Calculated properties

Calculations on the reaction In(CH3)3(g) + H* → In(CH3)2* + CH4(g) (exchange with a surface group; the molecule's C atom bonds to the surface group's H atom, and the rest of the molecule stays on the surface) at a surface P atom on H-covered In0.5Ga0.5P(001)-2×2 (1 H/dimer, cell area 1.28 nm²) with rev-vdW-DF2//r²SCAN+rVV10 (remark: not checked against measurements; one random arrangement of the alloy) yield a binding energy before reaction (negative if bound) of -0.89 eV, an E_rxn (separated products vs. separated reactants) of -1.24 eV, a reaction energy ΔE, separated reactants → adsorbed products (before desorption) of -1.41 eV and a product desorption energy of 0.17 eV. With RPBE//r²SCAN+rVV10, we obtain for the reaction SiH3Cl(g) → SiH2Cl* + H* (dissociative adsorption) at the two atoms of one dimer (bare Ge and bare Ge) on otherwise H-covered Si(001) with a (2×1) reconstruction (2.36 nm² slab cell) (remark: not checked against measurements) a binding energy before reaction (negative if bound) of 0.06 eV and a ΔE_rxn from the separated reactants to the product of -1.09 eV. With r²SCAN+rVV10, we obtain for the ligand transfer F* + BCl3 → Cl* + BFCl2, which hands Cl to a top Hf atom (originally bonded to 6 F) on (100) HfF4 (lateral cell area of 1.52 nm²) (remark: not checked against measurements) an initial-state adsorption energy E_ads (negative values indicate binding) of -0.60 eV, a reaction energy at infinite separation of both reactants and products of -0.37 eV, a reaction energy before product desorption, relative to the separated reactants of -0.65 eV and an E_des of the gaseous product of 0.28 eV. With rev-vdW-DF2//r²SCAN+rVV10, we obtain for the etch step (*Si)3Si• + NF3(g) → (*Si)3SiF + NF2(g) (the dangling bond taking F from NF3) on (111)-oriented silicon in which every top surface atom carries one H atom (periodic slab with a lateral area of 1.15 nm²) (remark: not checked against measurements) a binding energy of the reactant to the surface (negative if bound) of -0.15 eV, an energy of reaction for infinitely separated reactants and products of -3.03 eV, an energy of the adsorbed products relative to the separated reactants of -3.15 eV and a desorption energy of the gas-phase product of 0.12 eV. With r²SCAN+rVV10, we obtain for the etch step CH3Cl(g) → CH3 (on 2 Cu) + Cl (on 2 Cu) (CH3Cl breaking its C-Cl bond) on clean Cu(110) (lateral cell area of 1.08 nm²) (remark: not checked against measurements) an initial-state adsorption energy E_ads (negative values indicate binding) of -0.61 eV and a ΔE from the separated reactants to the product of -2.23 eV. Calculations on the reaction N-H* + SiPh(OMe)3 → N-SiPh(OMe)2* + MeOH (first ligand exchange) on β-Si3N4(0001) terminated with 6.0 NH2 and 6.0 NH groups per nm² (1.50 nm² slab cell) with r²SCAN+rVV10 (remark: not checked against measurements) yield a binding energy before reaction (negative if bound) of -0.75 eV, an E_rxn (separated products vs. separated reactants) of -0.14 eV, an energy of the separated products relative to the separated reactants, at the best site found of -0.21 eV, a reaction energy ΔE, separated reactants → adsorbed products (before desorption) of -0.61 eV and a product desorption energy of 0.47 eV. With r²SCAN+rVV10, we obtain for the reaction Mo(CO)6 → Mo(CO)5* + CO* (dissociative adsorption) on clean W(110) (1.13 nm² slab cell) (remark: not checked against measurements) a binding energy before reaction (negative if bound) of -5.29 eV and a ΔE_rxn from the separated reactants to the product of -5.99 eV. Calculations on the reaction O-H* + Si(nPr)Cl3 → O-Si(nPr)Cl2* + HCl (first ligand exchange) on SiO2(101) surface (α-cristobalite) bearing 4.9 OH/nm² as single silanols (1.63 nm² slab cell) with ωB97M-V//r²SCAN+rVV10 with a CCSD(T) cluster correction (remark: not checked against measurements) yield a binding energy before reaction (negative if bound) of -0.65 eV, an E_rxn (separated products vs. separated reactants) of -0.59 eV, a reaction energy ΔE, separated reactants → adsorbed products (before desorption) of -1.03 eV and a product desorption energy of 0.45 eV. Calculations on the reaction O-Hf(NMe2)3* + H2O → O-Hf(NMe2)2(OH)* + HNMe2 (co-reactant's ligand exchange; following O-H* + Hf(NMe2)4 → O-Hf(NMe2)3* + HNMe2; the grafted Hf is bonded to two O of the surface) on hydroxylated ZrO2 (monoclinic) (-111), 4.5 bridging OH/nm^2 (1.33 nm² slab cell) with r²SCAN+rVV10 (remark: not checked against measurements) yield a binding energy before reaction (negative if bound) of -1.25 eV, an E_rxn (separated products vs. separated reactants) of -0.72 eV, an energy of the separated products relative to the separated reactants, at the best site found of -0.84 eV, a reaction energy ΔE, separated reactants → adsorbed products (before desorption) of -0.98 eV and a product desorption energy of 0.26 eV. With RPBE//r²SCAN+rVV10, we obtain for the reaction NH3(g) → NH2* + H* (dissociative adsorption; NH2 goes to the Ga atom and H to the N atom) at two bonded surface atoms (bare Ga and bare N) on bare GaN(10-10) slab with one In replacing the nearest like top-layer atom that is not bonded to the active site (1.32 nm² slab cell) (remark: not checked against measurements; the adsorbed state is at another site) a binding energy before reaction (negative if bound) of -1.05 eV. With r²SCAN+rVV10, we obtain for the reaction O-H* + InMe3 → O-InMe2* + CH4 (first ligand exchange) on α-Al2O3(0001), hydroxylated, 15.3 bridging OH groups/nm² (1.37 nm² slab cell) (remark: not checked against measurements) a binding energy before reaction (negative if bound) of -1.29 eV, an E_rxn (separated products vs. separated reactants) of -1.57 eV, an energy of the separated products relative to the separated reactants, at the best site found of -1.67 eV, a reaction energy ΔE, separated reactants → adsorbed products (before desorption) of -1.77 eV and a product desorption energy of 0.20 eV. Calculations on the reaction Hf(NMe2)4 → Hf(NMe2)3* + NMe2* (dissociative adsorption) on clean (101) facet of anatase TiO2 (1.16 nm² slab cell) with RPBE//r²SCAN+rVV10 (remark: not checked against measurements) yield a binding energy before reaction (negative if bound) of 0.49 eV, a ΔE_rxn from the separated reactants to the product of 0.63 eV and a reaction energy ΔE, separated reactants → product, at the most favorable site found of 0.50 eV.